First-principles data

PET-OMat-S (machine-learned potential) run on ordered Ta₀.₅Nb₀.₅C (space group P6̄m2, hexagonal) finished: elastic stiffness c44 = 59.73 GPa